First-principles data

crystal, symmetry, functional, highest DMFT-calculated instantaneous local moment along the quantization axis [μ_B], maximum persistent local magnetic moment along one axis in the paramagnetic state (DMFT) [μ_B]
V4MgO10, "P-1, no. 2", "r2SCAN+DMFT at 600 K, paramagnetic", 1.54, 0.96